r2SCAN gives La2H3P3O9 in Pnma, #62 an elastic stiffness constant C11 of 117 GPa, an elastic stiffness constant C12 of 44.4 GPa, an elastic stiffness constant C13 of 56.8 GPa, an elastic stiffness constant C22 of 94.1 GPa, an elastic stiffness constant C23 of 29.9 GPa and an elastic stiffness constant C33 of 148 GPa.